Calculated properties

Compound & Space group & Functional & Result \\
\hline
La2In3Ga & Fmmm, #69 & r2SCAN & N(EF) 0.46 per eV per atom \\
Cu2AuAsSe4 & I-42m, #121 & r2SCAN & cell volume per atom 22.6 Å^3/atom \\
CaAgZn2F8 & I-4m2 & r2SCAN & electron DOS effective mass 7.3 mₑ; electron effective density of states (Nc) at 300 K 5e+20 cm^-3; gap to the next-higher conduction band in the same spin channel 3.82 eV; hole mass 11 mₑ; m*_DOS,h 11 mₑ; effective density of states in the valence band at 300 K 9.1e+20 cm^-3 \\
V9Au2Al & Pmmm, #47 & r2SCAN & average Bader charge of V 0.50 e; average Bader charge of Au -2.04 e; average Bader charge of Al -0.40 e \\
Ca2Pd3ZnGe4 & P-4m2, #115 & r2SCAN & formation enthalpy -0.62 eV atom⁻¹ \\
Ca2YAg2Al7 & R-3m, #166 & r2SCAN & average Bader charge of Ca 1.26 e; average Bader charge of Y 1.67 e; average Bader charge of Ag -1.56 e; average Bader charge of Al -0.15 e \\
Au3Ga2Al & Pmmn, #59 & r2SCAN & N(EF) 0.28 per eV per atom \\
Na3PaO4 & Fmmm, #69 & r2SCAN & electron DOS effective mass 18 mₑ; electron effective density of states (Nc) at 300 K 1.9e+21 cm^-3; energy separation between the two lowest conduction bands 0.09 eV; hole mass 2.2 mₑ; m*_DOS,h 2.4 mₑ; effective density of states in the valence band at 300 K 9.6e+19 cm^-3 \\